formula	space group	system	method	bulk modulus [GPa]
HfTiN2	P4/nmm	2/2 superlattice	DFT-PBEsol	274
GaAl2SbP2	P3m1	-	DFT-PBEsol	69